r²SCAN predicts that rhombohedral intermetallic MnGa in R-3m, #166 has a net magnetic moment μ of 0.00 μB/atom.
r2SCAN with HSE06 band edges gives a Co atom occupying a Nb lattice site in orthorhombic silver niobium oxide (AgNb3O8) in Ibam, #72 (on the 8j site with fractional coordinates 0.24, 0.23, 0) (remark: further charges may be stable) an unpaired-spin count for q = 0 of 4, an unpaired-spin count for q = -1 of 5, an unpaired-spin count for q = -2 of 4 and an unpaired-spin count for q = -3 of 3.